otherwise H-saturated Si(110), reaction AsH2C(CH3)3(g) → AsHC(CH3)3* + H* (dissociative adsorption) at two bonded surface atoms (bare Si and bare Si), in-plane supercell area 1.25 nm² by RPBE//r²SCAN+rVV10 (remark: r2SCAN+rVV10 missed its lab check on barriers) → E$_{a}$ (relative to the adsorbed state) 0.42 eV, apparent barrier referenced to separated reactants 0.18 eV, backward reaction barrier 1.52 eV
α-cristobalite SiO$_{2}$(101) surface with 4.9 single silanols/nm², etch step (*O)2(*S)SiF + HF(g) → (*O)2SiF2 + *SH (HF breaking the Si-S back bond; S in place of one of the site's O neighbours), A$_{cell}$ = 1.63 nm² by rev-vdW-DF2//r²SCAN+rVV10 (remark: r2SCAN+rVV10 missed its lab check on barriers; a higher saddle may lie on the way) → forward barrier from the adsorbed state 1.56 eV, ΔE‡ measured from the separated reactants 0.89 eV, ΔE‡_rev 0.86 eV
(10$\bar{1}$0) face of AlN with no preadsorbed species, etch step Br2(g) → Br (on 1 Al and 1 N) + Br (on 1 Al) (Br2 breaking its Br-Br bond), A$_{cell}$ = 0.93 nm² by RPBE//r²SCAN+rVV10 (remark: not checked against measurements; a lower path may exist) → forward barrier from the adsorbed state 0.20 eV, ΔE‡ measured from the separated reactants -0.73 eV, ΔE‡_rev 0.97 eV
otherwise H-passivated Ge(001)-2×1 surface, reaction AsH2C(CH3)3(g) → AsHC(CH3)3* + H* (dissociative adsorption) at the two atoms of one dimer (bare Ge and bare Ge), in-plane supercell area 2.56 nm² by rev-vdW-DF2//r²SCAN+rVV10 (remark: r2SCAN+rVV10 missed its lab check on barriers) → E$_{a}$ (relative to the adsorbed state) 0.62 eV, apparent barrier referenced to separated reactants -0.38 eV, backward reaction barrier 1.30 eV
fluorinated m-HfO$_{2}$($\bar{1}$11) with 18.3 F/nm², ligand transfer F* + BCl3 → Cl* + BFCl2, which hands Cl to a top Hf atom (originally bonded to 5 F and 3 O), 1.31 nm² slab cell by r²SCAN+rVV10 (remark: this method missed its lab check on barriers; a lower path may exist; a surface atom is also pulled from its site; the starting site has a lower form; the surface is metastable, as it has a lower form) → activation energy E$_{a}$, referenced to the adsorbed state 0.92 eV, energy of the TS referenced to the separated reactants 0.47 eV, reverse activation energy from the adsorbed products 0.57 eV
a-Si$_{3}$N$_{4}$ with 4.3 NH$_{2}$/nm² and 4.3 NH/nm², reaction BuCCH → C6H9* + H* (by C-H scission, opening one of the surface's Si-N bonds; BuCCH = 1-hexyne), in-plane cell area 1.16 nm² by rev-vdW-DF2//r²SCAN+rVV10 (remark: r2SCAN+rVV10 missed its lab check on barriers; its edge-sharing tetrahedra may be unusually reactive; one patch of a glass that a learned potential made; the slab has a lower form) → activation energy E$_{a}$ referenced to the adsorbed state 1.56 eV, transition-state energy referenced to the reactants at infinite separation 0.85 eV
bare W(110), reaction Mo(CO)6 → Mo(CO)6* (between the inhibitors) at a full inhibitor layer of 2,2,6,6-tetramethyl-3,5-heptanedione (enol) (bound by Hthd → C11H19O2* + ½ H2; 1.3 per nm²), 1.48 nm² cell by optB88-vdW//r²SCAN+rVV10 (remark: not checked against measurements; its electronic state is in doubt; the top may be a constrained point on the way into the layer) → activation energy E$_{a}$ referenced to the adsorbed state 1.39 eV
Cu2O(100) with 5.6 bridging OH per nm² (a model of copper's native oxide), reaction C4H12NSi* + H2O → C4H13NOSi + H* at a full inhibitor layer of bis(dimethylamino)dimethylsilane (bound by SiMe2(NMe2)2 + H* → SiC4H12N* + C2H7N; 1.4 per nm²), 1.43 nm² cell by HSE06-D3(BJ)//r²SCAN+rVV10 (remark: r2SCAN+rVV10 missed its lab check on layers' densities and losses) → activation energy E$_{a}$ referenced to the adsorbed state 1.82 eV, transition-state energy referenced to the reactants at infinite separation 1.28 eV, ΔE, separated reactants → adsorbed products -0.01 eV, reaction energy from the separated reactants to the separated products 1.10 eV, ΔE$_{des}$ (gaseous product) 1.10 eV
a-Al$_{2}$O$_{3}$ with 7.2 F/nm², reaction SiMe3(NMe2) → SiMe3* + NMe2* (SiMe3(NMe2) = (dimethylamino)trimethylsilane), in-plane cell area 1.11 nm² by ωB97M-V//r²SCAN+rVV10 (remark: r2SCAN+rVV10 missed its lab check on barriers; one patch of a glass that a learned potential made; the slab has a lower form) → activation energy E$_{a}$ referenced to the adsorbed state 2.13 eV, transition-state energy referenced to the reactants at infinite separation 0.13 eV
Si$_{30}$C$_{10}$O$_{55}$H$_{30}$ supercell representing OSG (SiCOH) with 1 terminal methyl per 3 Si, reaction Si-O + NH3 → Si-NH2 + H-O of one molecule with one Si-O bond, via the lowest-energy TS located among the bonds studied by r²SCAN on r²SCAN+rVV10 geometries (remark: barely checked against measurements; the glass is a bond-switching model; probably about 0.2 eV too low, to judge by coupled cluster on molecules) → activation energy relative to the molecule's lowest-energy state next to the bond 1.02 eV
clean TiO$_{2}$(110) (rutile), etch step SOCl2(g) → Cl (on 1 Ti) + SOCl (on 1 O and 1 Ti) (SOCl2 breaking its S-Cl bond), 1.15 nm² slab cell by RPBE//r²SCAN+rVV10 (remark: not checked against measurements; sensitive to the slab's thickness) → activation energy E$_{a}$, referenced to the adsorbed state 0.46 eV, energy of the TS referenced to the separated reactants 0.74 eV, backward reaction barrier 1.15 eV, highest overall barrier between any state and a later state on the energy profile 0.74 eV
Si$_{32}$P$_{4}$O$_{74}$ supercell representing PSG with Si/P = 8, reaction P-O + H2O → P-OH + H-O of one molecule with one P-O bond, 3-bond average, typical sites by r²SCAN+rVV10 (remark: barely checked against measurements; the glass is a bond-switching model; probably about 0.2 eV too low, to judge by coupled cluster on molecules; the H passes by way of another atom; at some sites a higher saddle may lie on the way; at some sites it includes the molecule's move from another atom, where it may react more easily) → activation energy relative to the molecule's lowest-energy state next to the bond 1.76 eV
clean TiN (100) facet, reaction SiMe2(tBu)(NMe2) → C8H20NSi* + H* (by C-H scission, on the surface's metal atoms; SiMe2(tBu)(NMe2) = (tert-butyl)(dimethylamino)dimethylsilane), in-plane cell area 1.16 nm² by RPBE//r²SCAN+rVV10 (remark: r2SCAN+rVV10 missed its lab check on barriers) → activation energy E$_{a}$ referenced to the adsorbed state 1.94 eV, transition-state energy referenced to the reactants at infinite separation 2.75 eV
F-terminated β-Ga$_{2}$O$_{3}$(010) (11.6 F/nm²), ligand transfer F* + NbCl5 → Cl* + NbFCl4, which hands Cl to a top Ga atom (originally bonded to 3 F and 2 O), 1.37 nm² slab cell by RPBE//r²SCAN+rVV10 (remark: r2SCAN+rVV10 missed its lab check on barriers; a higher saddle may lie on the way; a lower path may exist; the surface is metastable, as it has a lower form) → activation energy E$_{a}$, referenced to the adsorbed state 0.57 eV, energy of the TS referenced to the separated reactants 0.36 eV, reverse activation energy from the adsorbed products -0.01 eV
bare Cu(111), reaction C6H9* + H2 → hexyne + H* at a full inhibitor layer of 3-hexyne (bound by hexyne → C6H9* + ½ H2; 2.7 per nm²), 1.48 nm² cell by rev-vdW-DF2//r²SCAN+rVV10 (remark: r2SCAN+rVV10 missed its lab check on layers' densities and losses; a higher saddle may lie on the way) → activation energy E$_{a}$ referenced to the adsorbed state 0.78 eV, transition-state energy referenced to the reactants at infinite separation 0.73 eV
bilayer-stepped 4H-SiC(000$\bar{1}$), otherwise H-saturated, reaction SiHCl3(g) → SiHCl2* + Cl* (dissociative adsorption) at two neighbouring atoms of a step's edge (bare Si and bare Si), in-plane supercell area 2.62 nm² by HSE06-D3(BJ)//r²SCAN+rVV10 (remark: r2SCAN+rVV10 missed its lab check on barriers; a lower path may exist; a spin crossing wasn't calculated; its electronic state is in doubt) → E$_{a}$ (relative to the adsorbed state) 0.28 eV, backward reaction barrier 3.31 eV, energetic span δE, max(E$_{j}$ − E$_{i}$) with state j after state i 0.28 eV
otherwise H-covered Si(001)-2×1, with its top two layers of Ge, reaction Cl* + H* → HCl(g) (recombinative desorption; both atoms leave one Ge atom) with both atoms from the first of two neighbouring top atoms that aren't dimerised (GeH-Cl and GeH-H), in-plane supercell area 2.36 nm² by r²SCAN+rVV10 (remark: this method missed its lab check on barriers) → activation energy 1.85 eV, reverse activation energy from the adsorbed products 0.65 eV
clean Pt(111) surface, reaction Mo(C6H6)2 → C12H11Mo* + H* (by C-H scission), in-plane cell area 1.07 nm² by RPBE//r²SCAN+rVV10 (remark: r2SCAN+rVV10 missed its lab check on barriers; crowded by its periodic images; its electronic state is in doubt; the adsorbed molecule has a nearly broken bond) → activation energy E$_{a}$ referenced to the adsorbed state 1.23 eV
a-SiCN:H (21 at.% H, Si$_{46}$N$_{32}$C$_{26}$H$_{28}$), reaction Si-H + H2O → Si-OH + H2 of one molecule with one Si-H bond, attack at Si bearing 1 H and 3 N, leaving H attached to 1 Si, one 1.46 Å bond chosen as representative by r²SCAN on r²SCAN+rVV10 geometries (remark: barely checked against measurements; the glass is a bond-switching model; other bonds change too; this glass's gap and easiest reactions may be those of defects; probably about 0.2 eV too low, to judge by coupled cluster on molecules) → activation energy relative to the molecule's lowest-energy state next to the bond 2.06 eV